Simulation summary

a rhombohedral Ru4Co(10-11) slab in R-3m (9.1 Å thick) was studied in DFT-r2SCAN, where its magnetization M equals 0.60 Bohr magnetons per atom. D019 WCo3 in P6_3/mmc was studied in LAK, where its magnetization M equals 0.51 Bohr magnetons per atom. orthorhombic Zr2Co3Ni3 in Pmmm was studied in DFT-r2SCAN, where its magnetization M equals 0.31 Bohr magnetons per atom. Within DFT-r2SCAN, a hexagonal V2FePt6(10-10) slab in P-62m (19.1 Å thick) (remark: not the ground state) is found to have a magnetization M of 0.53 Bohr magnetons per atom. Within DFT-HSE06, the (010) surface of FeCo6Ga3 in P21/m (8.0 Å film) is found to have a magnetization M of 1.37 Bohr magnetons per atom. Within optPBE-vdW, a slab model of the (110) surface of BaCaZn (t ≈ 11 Å, outermost Ba atoms replaced with Eu) is found to have a magnetization M of 1.21 Bohr magnetons per atom. Within DFT-HSE06, triclinic CsVAsPS7 in P1 is found to have a magnetization M of 0.18 Bohr magnetons per atom. The (111) surface of Co in Fm-3m (6.0 Å film) was studied in DFT-PBEsol, where its magnetization M equals 1.71 Bohr magnetons per atom. A slab model of the (010) surface of Ag2Cu2TeO6 (ca. 9 Å thick, in the ordered crystal's own setting) was studied in DFT-HSE06 (remark: not the ground state), where its magnetization M equals 0.18 Bohr magnetons per atom. a tetragonal YFe4Ge2(100) slab in P4_2/mnm (7.1 Å thick) was studied in DFT-r2SCAN, where its magnetization M equals 1.20 Bohr magnetons per atom. Within vdW-DF-C09, a tetragonal TiMnO4(100) slab in I-4m2 (5.6 Å thick) is found to have a magnetization M of 0.50 Bohr magnetons per atom. hexagonal Fe6BSiGe in P-6 was studied in DFT-PBEsol, where its magnetization M equals 1.36 Bohr magnetons per atom. The (110) surface of Mn3Pt2Ni5 in Pmmm (4.2 Å film) was studied in DFT (LDA), where its magnetization M equals 1.50 Bohr magnetons per atom. The (100) surface of U2Pt2In in P42/mnm (11.1 Å film) was studied in DFT (LDA) (remark: doubtful: the cells may differ in a second way, such as a distortion that only some of them made, so their differences needn't come from the stated change), where its magnetization M equals 0.65 Bohr magnetons per atom. Within DFT (LDA), a cubic MoFe2Al(110) slab in Fm-3m (8.2 Å thick) (remark: not the ground state) is found to have a magnetization M of 0.00 Bohr magnetons per atom. Within SOGGA, a tetragonal Fe4Co3PtNi2(110) slab in P4mm (8.0 Å thick) is found to have a magnetization M of 1.82 Bohr magnetons per atom. a cubic Fe2Rh6B(111) slab in Fm-3m (17.9 Å thick) was studied in DFT-r2SCAN, where its magnetization M equals 1.02 Bohr magnetons per atom. a tetragonal Sc3RhCo2(101) slab in P4/mmm (11.8 Å thick) was studied in vdW-DF, where its magnetization M equals 0.17 Bohr magnetons per atom. Pd3MnS4 in P42/m was studied in BEEF-vdW, where its magnetization M equals 0.52 Bohr magnetons per atom. Within DFT-HSE06, a slab model of the (110) surface of MnFe3PtPd (ca. 8 Å thick, in the ordered crystal's own setting) is found to have a magnetization M of 2.38 Bohr magnetons per atom. tetragonal Ca2CuFeO3S in P4/nmm was studied in DFT-r2SCAN, where its magnetization M equals 0.59 Bohr magnetons per atom. Within LDA+SOC, MnPt2Cu6 in C2/m (remark: not the ground state) is found to have a magnetization M of 0.40 Bohr magnetons per atom. a tetragonal CaMn4Ge6(001) slab in I-42m (4.4 Å thick) was studied in HSEsol, where its magnetization M equals 1.39 Bohr magnetons per atom. Within DFT (LDA), the (001) surface of Rh3Ni4 in I4/mmm (12.2 Å film) is found to have a magnetization M of 0.52 Bohr magnetons per atom. Within r2SCAN+rVV10, the (10-10) surface plane of hexagonal CsMnBr3 (cesium manganese bromide) in P6_3/mmc (19.6 Å thick) (remark: not the ground state) is found to have a magnetization M of 1.00 Bohr magnetons per atom. The (110) surface of PtPd4Ni4 in I4/mmm (11.3 Å film) was studied in DFT-PBEsol, where its magnetization M equals 0.55 Bohr magnetons per atom. Within PBEsol+SOC, monoclinic VH4O2I2 in C2/m is found to have a magnetization M of 0.33 Bohr magnetons per atom. The (11-20) surface of Sr2FeAuO6 in R-3 (5.6 Å film) was studied in DFT-r2SCAN (remark: not the ground state), where its magnetization M equals 0.30 Bohr magnetons per atom. Within DFT-PBEsol, a tetragonal Pd4Ni5(110) slab in I4/mmm (11.0 Å thick) is found to have a magnetization M of 0.57 Bohr magnetons per atom. The (100) surface of U2Pd2Sn in P4/mbm (7.4 Å film) was studied in GAM, where its magnetization M equals 1.31 Bohr magnetons per atom. FePd3Cu in Cmcm was studied in GAM, where its magnetization M equals 0.81 Bohr magnetons per atom. Within r2SCAN+D3(BJ), VAl5 in P6322 is found to have a magnetization M of 0.13 Bohr magnetons per atom.